With GGA-PBEsol, we obtain for monoclinic CuHf (Cm) a density of states within about 0.2 eV of the Fermi energy of 0.850 states/eV per atom.

Calculations on orthorhombic ZrHf3CP3 (Amm2) with GGA-PBEsol yield a density of states within about 0.2 eV of the Fermi energy of 0.342 states/eV per atom.

Calculations on SnGeO4 (Cmmm) with GGA-PBE yield a Voigt–Reuss–Hill shear modulus of 93.09 GPa, a modulus of elasticity (Hill average) of 236.8 GPa, an isotropic Poisson ratio (VRH) of 0.272, a longitudinal wave speed c_L in a polycrystal of 6.901 km/s and a polycrystalline transverse sound velocity of 3.861 km/s.

Calculations on monoclinic ordered In0.75Al0.25Sb (Cm) (+1% (010) biaxial strain) with r2SCAN meta-GGA yield a unit-cell parameter a of 30.22 angstrom, a cell length b of 4.547 angstrom, a c lattice constant of 7.981 angstrom, a ρ of 5.219 g/cm³, an average distance from each atom to its closest neighbor of 2.770 angstrom and a shortest bond length from Sb to its first coordination sphere of 2.701 angstrom.

Calculations on trigonal Ga2In2SSe3 (P3m1) (under 2 GPa pressure) with HSE06@PBE yield a calculated band gap E_g of 1.30 eV.

With MACE-MPA-0 (machine-learned potential), we obtain for NaLi7O4 (R-3m) a lowest zone-center optical phonon frequency (negative if imaginary) of -79.63 cm^-1.

With GGA-PBE, we obtain for rhombohedral Ca2F3Cl (R3m) (under 6 GPa pressure) a calculated min. direct gap of 6.407 eV.

Calculations on Rb6GaAlO6 (Cm) with GGA-PBE yield a unit-cell parameter a of 7.395 angstrom, a cell length b of 11.68 angstrom, a c lattice constant of 6.927 angstrom, a ρ of 4.032 g/cm³, an average distance from each atom to its closest neighbor of 2.252 angstrom and a conventional unit-cell parameter β of 103.9 degrees.

Calculations on Sn2GeTe3 (P-3m1) (-1% biaxial strain in the (0001) plane) with MS2 yield a mean atomic volume of 28.8 Å3/atom.

Calculations on Nb4AsP3 (C2) (-2% biaxial strain in the (010) plane) with GGA-PBEsol yield a unit-cell parameter a of 4.643 angstrom, a cell length b of 11.60 angstrom, a c lattice constant of 4.643 angstrom, a ρ of 7.168 g/cm³, an average distance from each atom to its closest neighbor of 2.506 angstrom and a shortest bond length from Nb to its first coordination sphere of 2.495 angstrom.

Calculations on orthorhombic GaCuSSe (Pmm2) (+2% biaxial strain parallel to (001), zero out-of-plane strain) with GGA-PBE yield a calculated band gap E_g of 0.00 eV. Experimentally, unstrained GaCuSSe (I-42d) has an optical gap of 1.92 eV (absorption).

With GGA-PBE, we obtain for trigonal Lu2Ge2O5 (P-3m1) a mean atomic volume of 15.2 Å3/atom.

Calculations on monoclinic Pb2Se2VO8Cl (P21) (under 6 GPa pressure) with HSE06 hybrid DFT yield a calculated min. direct gap of 2.098 eV.

Calculations on an atomically thin sheet of tin(II) oxide (SnO) (in-plane uniaxial ε = +2.25%, ⊥ shortest lattice translation) with DFT-LDA yield an electron affinity of 2.72 eV.

With SevenNet-0+D3(BJ) (machine-learned potential), we obtain for monoclinic Sn3Cd3Zn2O8 (C2) a formation energy from the elements of -1.19 eV per atom.

With WC, we obtain for orthorhombic AlCaLiP2 (Pmmm) (-2.25% (001) biaxial strain) a density of states within about 0.2 eV of the Fermi energy of 0.489 states/eV per atom.

With PBE+D3(BJ), we obtain for CuBiSCl2 (Cmcm) a m_e* of 0.43 m₀.

Calculations on zinc blende Si0.5Ge0.5 (F-43m) (-0.5% (001) biaxial strain) with GW (G₀W₀@LDA) yield a calculated min. direct gap of 2.296 eV.

Calculations on rhombohedral dititanium trioxide (Ti2O3) (R-3c) with GGA-PBE (remark: doubtful) yield a density of states within about 0.2 eV of the Fermi energy of 0.390 states/eV per atom.

With PET-OMat-S (machine-learned potential), we obtain for Fe2Ir3PdNi2 (Pmm2) (remark: not the ground state) a lowest zone-center optical phonon frequency (negative if imaginary) of 98.41 cm^-1.

Calculations on tetragonal VSr2AlO6 (P4/mmm) with GGA-PBE yield a formation energy from the elements of -2.81 eV per atom.

Calculations on orthorhombic WVZr (Imma) with rev-vdW-DF2 yield a mean atomic volume of 17.3 Å3/atom.

With revPBE, we obtain for orthorhombic NiPdPtFe (Pmm2) a calculated band gap E_g of 0.00 eV.

With DFT-LDA, we obtain for trigonal ordered Ga0.75Al0.25As (P3m1) a calculated min. direct gap of 0.550 eV. In experiments on Ga0.75Al0.25As (alloy, F-43m), the band gap is 1.81 eV (film, 300 K, direct, reflectivity).